DFT results

formula & space group & functional & diffusion Monte Carlo cohesive energy [eV per atom] & experiment \\
\hline
Al₂TeSe₂ & #9 & diffusion Monte Carlo on cohesion (with LDA's fixed nodes) & 3.79 & - \\
CaBeAsF & #129 & diffusion Monte Carlo on cohesion (with LDA's fixed nodes) & 4.29 & - \\
B3 beryllium telluride & - & diffusion Monte Carlo on cohesion (with LDA's fixed nodes) & 3.40 & cohesive energy = 661 kJ/mol, or 3.43 eV per atom (heats of formation) \\
SrMgO2 & Pnma & diffusion Monte Carlo on cohesion (with LDA's fixed nodes) & 5.056 & - \\
Sr₄Al₆O₁₂Te sodalite & - & diffusion Monte Carlo on cohesion (with LDA's fixed nodes) & 6.03 & - \\
BeAl₂SiN₄ & #121 & diffusion Monte Carlo on cohesion (with LDA's fixed nodes) & 5.80 & - \\
Ba₈SrB₆N₁₂ & #221 & diffusion Monte Carlo on cohesion (with LDA's fixed nodes) & 5.30 & - \\
NaSCN (sodium rhodanide) & #62 & diffusion Monte Carlo on cohesion (with LDA's fixed nodes) & 4.58 & - \\